DFT results

1. amorphous InGaZnO4 quenched at 270 K/ps, O atom (bonded to 2 Ga and 2 Zn at 1.84 to 2.26 Å), pristine structure from quench run 8: r2SCAN (remark: such values missed their lab check; a learned potential made the glass) ¹⁷O QCC (C_Q) -3.29 MHz, quadrupolar asymmetry 0.84